Calculated properties

Crystal  Case  Method  Remark  Energy of adsorption (negative = exothermic) [eV]
NH3 on Ru(0001) with 1.3 cod nm⁻² preadsorbed  1.59 nm² cell, cod: 1,5-cyclooctadiene  RPBE//rev-vdW-DF2  the same calculation in rev-vdW-DF2 missed its lab check on clean surfaces  -0.41
NH3(ads) on Ir(100)  -  r²SCAN+rVV10//rev-vdW-DF2  the same calculation in rev-vdW-DF2 missed its lab check  -1.55